First-principles data

According to r²SCAN, Ho4BS3 (Cmmm) has a volume of 20.4 Å^3/atom.

At the r²SCAN level, Al2 Ir3 Ti1 (P-3m1) shows a volume of 14.0 Å^3/atom.

According to r²SCAN+U, Mo2O5 (molybdenum pentoxide) (I-4) has a volume of 13.5 Å^3/atom.

At the r²SCAN level, Lu2 O5 Zr1 (Cmcm) shows a volume of 15.1 Å^3/atom.

According to r²SCAN+rVV10, As1 In3 S6 (P-1) has a volume of 22.8 Å^3/atom.

At the r²SCAN level, Nd4 Se3 Zn1 (I4/mmm) shows a volume of 26.9 Å^3/atom.

At the r²SCAN level, B1 O3 S3 Sm3 (P-1) shows a volume of 17.4 Å^3/atom.

At the r²SCAN+rVV10 level, Pb3CdSe4 (Cmmm) shows a volume of 27.4 Å^3/atom.